Calculated properties

PBEsol predicts that rhombohedral MgPbSeTe (R3m) (on the lattice of PbCdSeTe) (remark: without LO-TO splitting) has a highest zone-center phonon frequency of 192 cm⁻¹. rigid-ion Morse (force field) gives tetragonal MgGeO3 (I4/mcm) a lowest optical phonon at the zone centre (negative if imaginary) of -214.8 cm⁻¹.